Calculated properties

NbCrN [P4/nmm], (100) surface, 7.5 Å film; PBEsol (remark: doubtful: the cells may be in different spin or electronic states, so their differences needn't come from the stated change); work function: 4.0 eV
ZrTa5C6 [C2/m]; PBE; V/N: 11 Å³/atom
Ga2PSb [C2]; PBE; V/N: 25 Å³/atom
Mo3ReS8 [Cm], sheet, 1 ML; PBE+D3(BJ); average DOS within approximately ±0.2 eV of the Fermi level: 0.286 states/eV per atom